Er3 In4 Li1 (P4/mmm) by r²SCAN+rVV10 (remark: 4f levels left out) → theoretical band gap Eg 0.00 eV
ordered Mg0.5Hg0.5O (R-3m) by r²SCANh → theoretical band gap Eg 3.13 eV
Cu2ZnSiSeS3 (Cm) by HSE → theoretical band gap Eg 2.28 eV
orthorhombic beryllium silicon nitride by DD-RSH-CAM → theoretical band gap Eg 7.51 eV